With r2SCAN+SOC, we obtain for a neutral Al vacancy (site 1 of 3) in Y2Au3Al4Sn (P-4m2) (40-atom cell, from the pure elements) a formation energy of 2.40 eV. Calculations on the (10-10) trigonal Zn<sub>3</sub>S<sub>2</sub>Se surface (P31m) (11.5 Å film) with r2SCAN yield an electron affinity of 3.41 eV. Calculations on the (001) surface of CrRh2Te4 (C2/m) (5.9 Å film) with HISS yield a density of states within about 0.2 eV of the Fermi level of 0.275 states/eV per atom, a spin polarisation near the Fermi level of 89.95 % and a largest spin moment on one atom of 3.452 μB. Calculations on an antimony-on-silicon substitution (Sb<sub>Si</sub>) in orthorhombic scandium gallium silicide Sc<sub>4</sub>Ga<sub>3</sub>Si (Pmm2) (1 in 4) with HSE06 yield a substitution energy of -0.08 eV. With rev-vdW-DF2, we obtain for the (1 1 0) surface of orthorhombic Ta<sub>2</sub>Pd intermetallic (Fmmm) (13.8 Å film) a density of states within about 0.2 eV of the Fermi level of 0.829 states/eV per atom. Calculations on a neutral In-on-Ga antisite (site 2 of 2) in InGa2P3 (Pmn21) (24-atom cell, from the pure elements) with MACE-MPA-0 (machine-learned potential) yield a formation energy of 0.53 eV. With r2SCAN, we obtain for the (0 0 1) surface of monoclinic Sc<sub>5</sub>Co<sub>2</sub> intermetallic (C2/c) (15.8 Å film) a density of states within about 0.2 eV of the Fermi level of 1.026 states/eV per atom. With r2SCAN, we obtain for the (11-20) hexagonal vanadium molybdenum chromium nitride VMo<sub>2</sub>CrN<sub>4</sub> surface (P-6m2) (5.5 Å film) a surface energy of 2.68 J/m². With PBEsol, we obtain for a hydrogen-on-oxygen substitution (H<sub>O</sub>) (3-fold site) in orthorhombic perovskite lanthanum indate (1 in 24) a computed widest gap near the Fermi level of 3.072 eV and a computed gap between filled and empty levels of 0.000 eV. With r2SCAN+D3(BJ), we obtain for neutral fluorine at an interstitial site (F<sub>i</sub>) in tetragonal Ba<sub>4</sub>P<sub>2</sub>S (I4<sub>1</sub>/amd) (28-atom cell) a net spin moment of the cell of 1 μB. With vdW-DF2, we obtain for a neutral Se-on-Si antisite in Ag2HgSiSe2Te2 (C2) (32-atom cell, from the pure elements) (remark: doubtful: it includes the strain energy of another functional's geometry) a formation energy of 2.01 eV. With r2SCAN, we obtain for a neutral Hf-on-Cr antisite (site 1 of 3) in CrHfCN (P3m1) (48-atom cell, from the pure elements) (remark: doubtful) a formation energy of -2.22 eV.